Crystal  Symmetry  Method  Remark  Computed band gap [eV]
AgNaVF₆  F4̄3m  DFT-HSE06  doubtful: the cells may be in different spin or electronic states, so their differences needn't come from the stated change  0.45